Simulation summary

r2SCAN+rVV10 predicts that acetic acid adsorbed on Mo(110), with half a layer of O in threefold hollows (2×1) (coverage 0.89 per nm², intact) (remark: not checked against measurements) has an adsorption energy (negative if bound) of -1.48 eV.